compound, system, method, remark, result
AlN(0001) with 0.75 ML NH₂ + 0.25 ML NH₃ on the surface Al atoms, "(ethylcyclopentadienyl)(pyrrolyl)ruthenium adsorbed, 1.00 nm² cell, gas at 10 Pa", transition-state theory on optB88-vdW//r²SCAN+rVV10, not checked against measurements; the polar slab has an unscreened field, "log10 of the equilibrium fractional coverage by the intact molecule, ignoring reactions (250 °C) -5.4"
dried amorphous SiO₂ surface exposing strained Si sites (free OH density 1.4 nm⁻²), "SiH4 adsorbed, 1.45 nm² cell, gas at 10 Pa", transition-state theory on ωB97M-V//r²SCAN+rVV10, not checked against measurements; one patch of a glass that a learned potential made; the slab has a lower form, "log10 of the equilibrium fractional coverage by the intact molecule, ignoring reactions (250 °C) -7.1"
bare TiN(100) surface, "tricarbonyl(1,3-cyclohexadiene)ruthenium adsorbed on a full inhibitor layer of acetic acid (bound by AcOH → C2H3O2* + ½ H2; 5.6 per nm²), less one molecule per cell,, 1.78 nm² cell, gas at 10 Pa", transition-state theory on optB88-vdW//r²SCAN+rVV10, not checked against measurements; with estimated vibrations, "log10 of the equilibrium fractional coverage by the intact molecule, ignoring reactions (250 °C) -2.0"
amorphous Ta₂O₅ with 4.7 OH/nm², "bis(acetylacetonato)dioxomolybdenum adsorbed, 1.27 nm² cell, gas at 10 Pa", transition-state theory on ωB97M-V//r²SCAN+rVV10, not checked against measurements; one patch of a glass that a learned potential made; the slab has a lower form, "log10 of the equilibrium fractional coverage by the intact molecule, ignoring reactions (250 °C) -0.3"
bare Ru(0001) surface, "(benzene)(1,3-cyclohexadiene)ruthenium adsorbed on a full inhibitor layer of butanethiol (bound by BuSH → C4H9S* + ½ H2; 5.7 per nm²), 1.57 nm² cell, gas at 10 Pa", transition-state theory on r²SCAN+rVV10, not checked against measurements; with estimated vibrations, "log10 of the equilibrium fractional coverage by the intact molecule, ignoring reactions (250 °C) -9.5"
bare W(110) surface, "trichloro(cyclopentadienyl)hafnium adsorbed on a full inhibitor layer of aniline (bound by aniline → C6H6N* + ½ H2; 2.0 per nm²), 1.48 nm² cell, gas at 10 Pa", transition-state theory on rev-vdW-DF2//r²SCAN+rVV10, "not checked against measurements; the adsorbed precursor has a lower state, perhaps behind a barrier; with estimated vibrations", "log10 of the equilibrium fractional coverage by the intact molecule, ignoring reactions (250 °C) -7.3"
"Ge(100)-(2×1), with one H on each dimer atom", "BCl3 adsorbed, 1.28 nm² cell, gas at 10 Pa", transition-state theory on HSE06-D3(BJ)//r²SCAN+rVV10, not checked against measurements, "log10 of the equilibrium fractional coverage by the intact molecule, ignoring reactions (250 °C) -8.9"
amorphous HfO₂ with 6.7 OH/nm², "MoO2Cl2 adsorbed on a full inhibitor layer of butanethiol (bound by BuSH + OH* → C4H9S* + H2O; 3.3 per nm²), 1.19 nm² cell, gas at 10 Pa", transition-state theory on HSE06-D3(BJ)//r²SCAN+rVV10, not checked against measurements; one patch of a glass that a learned potential made; with estimated vibrations, "log10 of the equilibrium fractional coverage by the intact molecule, ignoring reactions (400 °C) -3.8"
amorphous Al₂O₃ with 7.2 OH/nm², "1-hexyne adsorbed, 1.11 nm² cell, gas at 10 Pa", transition-state theory on rev-vdW-DF2//r²SCAN+rVV10, not checked against measurements; includes a surface proton's move; one patch of a glass that a learned potential made; the slab has a lower form, "log10 of the equilibrium fractional coverage by the intact molecule, ignoring reactions (250 °C) -6.6"
"hydroxylated m-ZrO₂(1̄11), bridging OH coverage 4.5 nm⁻²", "HfCl4 adsorbed on a full inhibitor layer of (dimethylamino)trimethylsilane (bound by SiMe3(NMe2) + H* → SiC3H9* + C2H7N; 3.0 per nm²), less one molecule per cell,, 1.33 nm² cell, gas at 10 Pa", transition-state theory on HSE06-D3(BJ)//r²SCAN+rVV10, not checked against measurements; with estimated vibrations, "log10 of the equilibrium fractional coverage by the intact molecule, ignoring reactions (250 °C) 0.0"
amorphous Si₃N₄ with surface densities of 4.3 NH₂ and 4.3 NH per nm², "tricarbonyl(trimethylenemethane)ruthenium adsorbed on a full inhibitor layer of trichloro(propyl)silane (bound by Si(nPr)Cl3 + H* → SiC3H7Cl2* + HCl; 2.6 per nm²), less one molecule per cell,, 1.16 nm² cell, gas at 10 Pa", transition-state theory on r²SCAN+rVV10, not checked against measurements; one patch of a glass that a learned potential made; the slab has a lower form; with estimated vibrations, "log10 of the equilibrium fractional coverage by the intact molecule, ignoring reactions (250 °C) -9.5"
bare C54-TiSi2(001), "MoO2Cl2 adsorbed on a full inhibitor layer of butanal (bound by butanal → C4H7O* + H*; 3.8 per nm²), 1.57 nm² cell, gas at 10 Pa", transition-state theory on optB88-vdW//r²SCAN+rVV10, not checked against measurements; other bonds change too; the reference layer relaxed to a lower form; the slab has a lower form; with estimated vibrations, "log10 of the equilibrium fractional coverage by the intact molecule, ignoring reactions (400 °C) -0.4"
amorphous TiO₂ with 4.1 OH/nm², "MoO2Cl2 adsorbed on a full inhibitor layer of butylphosphonic acid (bound by BuPO3H2 + OH* → PC4H10O3* + H2O; 3.4 per nm²), less one molecule per cell,, 1.46 nm² cell, gas at 10 Pa", transition-state theory on optB88-vdW//r²SCAN+rVV10, not checked against measurements; one patch of a glass that a learned potential made; the reference layer relaxed to a lower form; with estimated vibrations, "log10 of the equilibrium fractional coverage by the intact molecule, ignoring reactions (400 °C) -7.1"
bare Co(0001) surface, "tricarbonyl(trimethylenemethane)ruthenium adsorbed on a full inhibitor layer of acetic acid (bound by AcOH → C2H3O2* + ½ H2; 6.8 per nm²), less one molecule per cell,, 1.47 nm² cell, gas at 10 Pa", transition-state theory on rev-vdW-DF2//r²SCAN+rVV10, not checked against measurements; with estimated vibrations, "log10 of the equilibrium fractional coverage by the intact molecule, ignoring reactions (250 °C) -8.7"
bare Mo(110) surface, "butanethiol adsorbed, 1.12 nm² cell, gas at 10 Pa", transition-state theory on r²SCAN+rVV10, -, "log10 of the equilibrium fractional coverage by the intact molecule, ignoring reactions (250 °C) 0.0"
bare Cu(111), "(cyclopentadienyl)tris(dimethylamido)hafnium adsorbed on a full inhibitor layer of methanesulfonic acid (bound by MeSO3H → CH3SO3* + ½ H2; 5.4 per nm²), less one molecule per cell,, 1.48 nm² cell, gas at 10 Pa", transition-state theory on optB88-vdW//r²SCAN+rVV10, not checked against measurements; the reference layer relaxed to a lower form; with estimated vibrations, "log10 of the equilibrium fractional coverage by the intact molecule, ignoring reactions (250 °C) -6.0"